Q: What does PBEsol give for the (100) facet of CoCuNi (Imm2) (4.9 Å film)?
A: The density of states within about 0.2 eV of the Fermi energy is 1.331 states/eV per atom, the spin polarization near the Fermi level is -77.67 % and the largest local spin magnetic moment μ_spin is 1.850 μ_B.

Q: What does SevenNet-l3i5 (machine-learned potential) give for N on the O site (site 6 of 6) in MgO2Zn (P3m1) (1 in 18)?
A: The substitution energy is 4.24 eV.